DFT results

1. Y2PCl3 [#123], neutral V_Y center, 24-atom supercell: r²SCAN mean outward NN displacement Δr around the defect 0.072 angstrom, displacement d_max of the most displaced host atom 0.109 angstrom
2. SnGeSi [#156], neutral V_Sn center (next to 4 Ge), 24-atom supercell: r²SCAN mean outward NN displacement Δr around the defect -0.305 angstrom, displacement d_max of the most displaced host atom 0.503 angstrom
3. zinc-blende GaSb [#216], neutral V_Ga center, 32-atom supercell: PBEsol mean outward NN displacement Δr around the defect -0.383 angstrom, displacement d_max of the most displaced host atom 0.383 angstrom
4. InGaO3 [#155], neutral V_In center, 40-atom supercell: PBE mean outward NN displacement Δr around the defect 0.164 angstrom, displacement d_max of the most displaced host atom 0.415 angstrom
5. Al7PAs6 [R3m], neutral P-on-Al antisite (site 3 of 7), 56-atom cell: PBE mean outward NN displacement Δr around the defect 0.043 angstrom, displacement d_max of the most displaced host atom 0.057 angstrom
6. SnPtSe4 [P-3m1], neutral Sn-on-Se antisite (next to 3 Pt), 24-atom cell: r2SCAN+D3(BJ) mean outward NN displacement Δr around the defect -0.001 angstrom, displacement d_max of the most displaced host atom 0.201 angstrom
7. Ga2Al2P3As [R3m], neutral Al vacancy (next to 3 As and 1 P), 32-atom cell: PBEsol mean outward NN displacement Δr around the defect -0.218 angstrom, displacement d_max of the most displaced host atom 0.253 angstrom
8. Al3In [R-3m], neutral Al vacancy, under -1.5% of biaxial strain in the (111) plane, 36-atom cell: PBE mean outward NN displacement Δr around the defect -0.052 angstrom, displacement d_max of the most displaced host atom 0.288 angstrom
9. InAlSb2 [R3m], neutral Sb-on-Al antisite, 28-atom cell: PBE mean outward NN displacement Δr around the defect 0.241 angstrom, displacement d_max of the most displaced host atom 0.297 angstrom
10. B82-Zr2Al, neutral V_Zr center (11-fold site), 36-atom supercell: PBEsol mean outward NN displacement Δr around the defect -0.078 angstrom, displacement d_max of the most displaced host atom 0.117 angstrom
11. 3R-CuRhO2, neutral V_Cu center, 28-atom supercell: PBE mean outward NN displacement Δr around the defect 0.086 angstrom, displacement d_max of the most displaced host atom 0.107 angstrom
12. tetragonal SiS2, neutral V_S center, 24-atom supercell: r²SCAN mean outward NN displacement Δr around the defect -0.340 angstrom, displacement d_max of the most displaced host atom 0.493 angstrom